{"compound": "Ni2Al3", "space_group": "P-3m1", "system": "Bi on Al's site, the lowest of the inequivalent sites, rich limits set by the pure elements or spontaneous vacancies, ignoring other compounds", "method": "optB86b-vdW on r²SCAN geometries", "remark": "not checked against measurements", "heat of solution of bulk bismuth at the Ni-rich limit [eV]": 0.92, "heat of solution of bulk bismuth at the Al-rich limit [eV]": 1.95}
{"compound": "NZr", "space_group": "Fm-3m, #225", "system": "S_i center, most stable, S-for-N kick-out, S surrounded by 6 Zr, host N relaxed off lattice sites, μ_S from H2S with loss of H2", "method": "PBEsol on rescaled r²SCAN geometries", "remark": "not checked against measurements; the lowest interstitial has a host atom off its site, which may take a high barrier to reach; in the undisturbed crystal it would dissolve less, bind to vacancies much more strongly and perhaps move faster; the small cell strains the interstitial, raising its energy", "solution energy without ZPE correction [eV]": 5.57, "zero-point-corrected dissolution energy (zero-point term from r²SCAN) [eV]": 5.51}